First-principles data

Crystal	System	Theory	Remark	Result
amorphous 5:1:3 indium-gallium-zinc oxide	O atom (bonded to 3 In and 1 Zn; 3.12 Å from the defect) at interstitial H (charge -1; as H on metal; nearest metals Zn at 1.7 Å, In at 1.9 Å, Zn at 2.5 Å, Ga at 2.9 Å and In at 3.2 Å)	LAK on r²SCAN geometries	such values missed their lab check; a learned potential made the glass; usually not the lowest form at this charge	oxygen-17 quadrupolar coupling C_Q 2.48 MHz
amorphous gallium-zinc oxide (1:2 Ga:Zn)	O atom (bonded to 1 Ga and 3 Zn; 3.09 Å from the defect) at an O vacancy holding two H (charge 0; as two H on metals; the missing O was bonded to 1 Ga and 3 Zn; nearest metals Ga at 1.7 Å, Zn at 2.2 Å, Zn at 2.4 Å, Zn at 2.5 Å and Zn at 3.3 Å)	LAK on r²SCAN geometries	such values missed their lab check; a learned potential made the glass; includes a lasting rearrangement of the glass	oxygen-17 quadrupolar coupling C_Q -2.14 MHz
amorphous In-Ga-Zn oxide (In:Ga:Zn = 1:3:6)	O atom (bonded to 4 Zn at 1.95 to 2.12 Å), defect-free, quenched sample 7	r2SCAN	such values missed their lab check; a learned potential made the glass	oxygen-17 quadrupolar coupling C_Q 4.38 MHz; quadrupolar asymmetry 0.21
amorphous indium-gallium oxide (1:5 In:Ga)	O atom (neighbours Ga at 1.84 Å (which has 4 O), Ga at 1.89 Å (3 O), In at 2.48 Å (6 O); 2.78 Å from the defect) at interstitial H (charge -1; as H on metal; nearest metals Ga at 1.6 Å, Ga at 2.9 Å, In at 3.4 Å, In at 3.4 Å and Ga at 3.5 Å)	r2SCAN	such values missed their lab check; a learned potential made the glass; usually not the lowest form at this charge	oxygen-17 quadrupolar coupling C_Q 5.25 MHz; quadrupolar asymmetry 0.36
amorphous 2:1:3 indium-gallium-zinc oxide	O atom (bonded to 1 In, 1 Ga and 1 Zn; 3.34 Å from the defect) at an O vacancy (charge 0; the missing O was bonded to 2 In and 2 Zn; nearest metals In at 1.6 Å, Zn at 1.8 Å, In at 2.3 Å, Zn at 2.5 Å and Zn at 3.4 Å)	r2SCAN	such values missed their lab check; a learned potential made the glass	oxygen-17 quadrupolar coupling C_Q 3.04 MHz; quadrupolar asymmetry 0.49
amorphous In-Ga oxide (In:Ga = 1:1)	O atom (bonded to 3 In and 1 Ga at 1.89 to 2.59 Å), defect-free, quenched sample 5	r2SCAN	such values missed their lab check; a learned potential made the glass	oxygen-17 quadrupolar coupling C_Q -3.34 MHz; quadrupolar asymmetry 0.62
amorphous In-Ga-Zn oxide (In:Ga:Zn = 3:2:1)	O atom (bonded to 1 In, 1 Ga and 2 Zn at 1.83 to 2.21 Å), defect-free, quenched sample 8	HSE06 on r²SCAN geometries	such values missed their lab check; a learned potential made the glass	oxygen-17 quadrupolar coupling C_Q -4.22 MHz
amorphous In-Zn oxide (In:Zn = 1:2)	O atom (bonded to 2 In and 2 Zn; 3.85 Å from the defect) at interstitial H (charge -1; as H on metal; nearest metals Zn at 1.7 Å, Zn at 1.8 Å, In at 2.9 Å, Zn at 3.0 Å and Zn at 3.2 Å)	LAK on r²SCAN geometries	such values missed their lab check; a learned potential made the glass; usually not the lowest form at this charge	oxygen-17 quadrupolar coupling C_Q 1.37 MHz
amorphous 4:1:1 indium-gallium-zinc oxide	O atom (bonded to 3 In; 3.23 Å from the defect) at an O vacancy (charge 0; the missing O was bonded to 4 In; nearest metals In at 1.8 Å, In at 2.0 Å, In at 2.4 Å, In at 2.7 Å and In at 3.6 Å)	LAK on r²SCAN geometries	such values missed their lab check; a learned potential made the glass; it may ionize in a larger cell	oxygen-17 quadrupolar coupling C_Q 4.04 MHz
amorphous indium-gallium oxide (1:2 In:Ga)	O atom (bonded to 2 In and 2 Ga; 3.08 Å from the defect) at an O vacancy (charge 0; the missing O was bonded to 1 In and 2 Ga; nearest metals In at 1.7 Å, Ga at 1.8 Å, Ga at 2.8 Å, Ga at 3.1 Å and In at 3.3 Å)	LAK on r²SCAN geometries	such values missed their lab check; a learned potential made the glass; includes a lasting rearrangement of the glass	oxygen-17 quadrupolar coupling C_Q 4.97 MHz
amorphous Ga-Zn oxide (Ga:Zn = 1:1)	O atom (bonded to 1 Ga and 2 Zn; 2.52 Å from the defect) at interstitial H (charge -1; as H on metal; nearest metals Ga at 1.6 Å, Zn at 2.2 Å, Ga at 2.5 Å, Zn at 2.9 Å and Zn at 3.0 Å)	r2SCAN	such values missed their lab check; a learned potential made the glass; usually not the lowest form at this charge	oxygen-17 quadrupolar coupling C_Q -3.62 MHz; quadrupolar asymmetry 0.85
amorphous Ga-Zn oxide (Ga:Zn = 1:5)	O atom (bonded to 1 Ga and 3 Zn at 1.90 to 2.03 Å), defect-free, quenched sample 6	r2SCAN	such values missed their lab check; a learned potential made the glass	oxygen-17 quadrupolar coupling C_Q 1.84 MHz; quadrupolar asymmetry 0.87
amorphous 2:1:2 indium-gallium-zinc oxide	O atom (bonded to 1 Ga and 3 Zn; 2.49 Å from the defect) at interstitial H (charge -1; as H on metal; nearest metals In at 1.8 Å, In at 2.2 Å, Ga at 2.7 Å, Zn at 2.8 Å and Ga at 2.9 Å)	LAK on r²SCAN geometries	such values missed their lab check; a learned potential made the glass; usually not the lowest form at this charge; the sign means little, as η is near 1	oxygen-17 quadrupolar coupling C_Q 3.19 MHz
amorphous 2:3:1 indium-gallium-zinc oxide	O atom (bonded to 1 In, 1 Ga and 1 Zn at 1.82 to 2.07 Å), quenched sample no. 4, free of defects	r2SCAN	such values missed their lab check; a learned potential made the glass; the sign means little, as η is near 1	oxygen-17 quadrupolar coupling C_Q -5.47 MHz; quadrupolar asymmetry 0.96
amorphous gallium-zinc oxide (5:1 Ga:Zn)	O atom (neighbours Ga at 1.77 Å (which has 4 O), Ga at 1.79 Å (4 O); 2.09 Å from the defect) at an O vacancy (charge +2; the missing O was bonded to 3 Ga; nearest metals Ga at 1.6 Å, Ga at 2.2 Å, Ga at 2.6 Å, Ga at 3.3 Å and Ga at 3.4 Å)	HSE06 on r²SCAN geometries	such values missed their lab check; a learned potential made the glass; includes a lasting rearrangement of the glass	oxygen-17 quadrupolar coupling C_Q -5.45 MHz; quadrupolar asymmetry 0.76
amorphous 3:1:1 indium-gallium-zinc oxide	O atom (bonded to 2 In and 1 Zn; 3.83 Å from the defect) at an O vacancy holding one H (charge +1; as H on metal; the missing O was bonded to 3 In and 1 Zn; nearest metals In at 2.1 Å, In at 2.2 Å, Zn at 2.6 Å, In at 2.7 Å and Zn at 2.9 Å)	HSE06 on r²SCAN geometries	such values missed their lab check; a learned potential made the glass	oxygen-17 quadrupolar coupling C_Q 6.30 MHz
amorphous 1:2:1 indium-gallium-zinc oxide	O atom (bonded to 1 In, 1 Ga and 1 Zn; 3.33 Å from the defect) at an O vacancy (charge 0; the missing O was bonded to 1 In and 2 Ga; nearest metals Ga at 1.5 Å, Ga at 1.8 Å, In at 2.9 Å, In at 2.9 Å and Zn at 3.2 Å)	LAK on r²SCAN geometries	such values missed their lab check; a learned potential made the glass	oxygen-17 quadrupolar coupling C_Q 4.73 MHz
amorphous InGaZnO4 with a low mass density of 4.75 g cm⁻³	O atom (bonded to 2 In and 1 Zn; 3.19 Å from the defect) at interstitial H (charge -1; as a hydroxyl; nearest metals Zn at 2.6 Å, Zn at 2.7 Å, In at 3.0 Å, Ga at 3.5 Å and In at 3.8 Å)	r2SCAN	such values missed their lab check; a learned potential made the glass; the structure isn't a minimum in HSE06; metals trap two of the electrons, and in HSE06 such forms are almost never as stable as charge +1; includes a lasting rearrangement of the glass	oxygen-17 quadrupolar coupling C_Q 4.75 MHz; quadrupolar asymmetry 0.85
amorphous In-Ga oxide (In:Ga = 2:1)	O atom (bonded to 1 In and 2 Ga at 1.83 to 2.21 Å), defect-free, quenched sample 4	r2SCAN	such values missed their lab check; a learned potential made the glass	oxygen-17 quadrupolar coupling C_Q 4.93 MHz; quadrupolar asymmetry 0.71
amorphous In-Zn oxide (In:Zn = 1:5)	O atom (bonded to 2 In and 2 Zn; 3.67 Å from the defect) at an O vacancy (charge 0; the missing O was bonded to 1 In and 3 Zn; nearest metals Zn at 1.7 Å, In at 1.8 Å, Zn at 2.1 Å, Zn at 2.2 Å and Zn at 3.2 Å)	LAK on r²SCAN geometries	such values missed their lab check; a learned potential made the glass; includes a lasting rearrangement of the glass	oxygen-17 quadrupolar coupling C_Q 3.39 MHz
amorphous In-Ga-Zn oxide (In:Ga:Zn = 3:1:2)	O atom (bonded to 1 In, 1 Ga and 2 Zn; 2.89 Å from the defect) at an O vacancy (charge +2; the missing O was bonded to 1 In, 2 Ga and 1 Zn; nearest metals Zn at 2.2 Å, Ga at 2.3 Å, Ga at 2.4 Å, In at 2.5 Å and Zn at 3.4 Å)	LAK on r²SCAN geometries	such values missed their lab check; a learned potential made the glass	oxygen-17 quadrupolar coupling C_Q -2.80 MHz
amorphous In-Ga-Zn oxide (In:Ga:Zn = 1:4:1)	O atom (bonded to 2 Ga and 1 Zn; 2.87 Å from the defect) at an O vacancy (charge 0; the missing O was bonded to 1 Ga and 2 Zn; nearest metals Zn at 1.5 Å, Ga at 1.7 Å, Zn at 1.9 Å, Ga at 3.2 Å and In at 3.6 Å)	r2SCAN	such values missed their lab check; a learned potential made the glass; includes a lasting rearrangement of the glass	oxygen-17 quadrupolar coupling C_Q 4.62 MHz; quadrupolar asymmetry 0.79
amorphous In-Zn oxide (In:Zn = 1:3)	O atom (bonded to 1 In and 3 Zn; 3.19 Å from the defect) at an O vacancy (charge +2; the missing O was bonded to 1 In and 3 Zn; nearest metals Zn at 2.2 Å, Zn at 2.2 Å, In at 2.6 Å, Zn at 2.6 Å and Zn at 3.5 Å)	HSE06 on r²SCAN geometries	such values missed their lab check; a learned potential made the glass	oxygen-17 quadrupolar coupling C_Q -3.65 MHz
amorphous 1:3:2 indium-gallium-zinc oxide	O atom (bonded to 1 In, 2 Ga and 1 Zn; 2.70 Å from the defect) at an O vacancy holding two H (charge 0; as two H on metals; the missing O was bonded to 1 Ga and 3 Zn; nearest metals Zn at 1.7 Å, Zn at 2.0 Å, Ga at 2.3 Å, Zn at 2.9 Å and Ga at 3.2 Å)	LAK on r²SCAN geometries	such values missed their lab check; a learned potential made the glass	oxygen-17 quadrupolar coupling C_Q 2.61 MHz
amorphous indium-zinc oxide (2:1 In:Zn)	O atom (bonded to 3 In and 1 Zn; 4.00 Å from the defect) at two interstitial H from a split H2 (charge 0; as one H on metal and a hydroxyl; the metals nearest to either H are Zn at 1.7 Å, In at 2.1 Å, In at 2.6 Å, In at 2.8 Å and In at 2.9 Å)	r2SCAN	such values missed their lab check; a learned potential made the glass	oxygen-17 quadrupolar coupling C_Q 2.91 MHz; quadrupolar asymmetry 0.33
amorphous Ga2O3	O atom (bonded to 3 Ga; 2.96 Å from the defect) at an O vacancy holding two H (charge +2; as one H on metal and a hydroxyl; the missing O was bonded to 3 Ga; nearest metals Ga at 1.8 Å, Ga at 1.8 Å, Ga at 2.3 Å, Ga at 2.9 Å and Ga at 3.3 Å)	r2SCAN	such values missed their lab check; a learned potential made the glass	oxygen-17 quadrupolar coupling C_Q 6.46 MHz; quadrupolar asymmetry 0.44
amorphous indium-gallium oxide (3:1 In:Ga)	O atom (bonded to 2 In and 1 Ga; 2.74 Å from the defect) at an O vacancy (charge +2; the missing O was bonded to 2 In and 1 Ga; nearest metals In at 2.3 Å, Ga at 2.3 Å, In at 2.4 Å, Ga at 3.2 Å and In at 3.4 Å)	HSE06 on r²SCAN geometries	such values missed their lab check; a learned potential made the glass; includes a lasting rearrangement of the glass	oxygen-17 quadrupolar coupling C_Q 6.11 MHz
amorphous In-Ga-Zn oxide (In:Ga:Zn = 4:2:3)	O atom (bonded to 1 In, 1 Ga and 1 Zn; 2.96 Å from the defect) at an O vacancy (charge +2; the missing O was bonded to 2 In, 1 Ga and 1 Zn; nearest metals In at 2.1 Å, Zn at 2.3 Å, Ga at 2.5 Å, In at 2.7 Å and In at 3.4 Å)	r2SCAN	such values missed their lab check; a learned potential made the glass	oxygen-17 quadrupolar coupling C_Q -5.41 MHz; quadrupolar asymmetry 0.47
amorphous gallium-zinc oxide (2:1 Ga:Zn)	O atom (bonded to 2 Ga and 1 Zn; to 3 Ga and 1 Zn without the defect; 2.61 Å from the defect) at an O vacancy holding one H (charge +1; as H on metal; the missing O was bonded to 2 Ga and 1 Zn; nearest metals Ga at 1.7 Å, Zn at 2.0 Å, Ga at 2.5 Å, Zn at 2.9 Å and Ga at 3.1 Å)	LAK on r²SCAN geometries	such values missed their lab check; a learned potential made the glass; includes a lasting rearrangement of the glass	oxygen-17 quadrupolar coupling C_Q 5.26 MHz
amorphous indium-zinc oxide (1:1 In:Zn)	O atom (bonded to 2 In and 2 Zn at 1.94 to 2.30 Å), quenched sample no. 6, free of defects	HSE06 on r²SCAN geometries	such values missed their lab check; a learned potential made the glass	oxygen-17 quadrupolar coupling C_Q 1.72 MHz